DFT results

When the zinc blende HfC(110) surface (film 7.1 angstroms in thickness) is calculated with PET-OMAD-S (machine-learned potential), the surface energy is 2.0 J/m2. Measurements on HfC (phase not stated) find a mean surface energy of 2.13 J/m² (1723 K, multiphase equilibrium).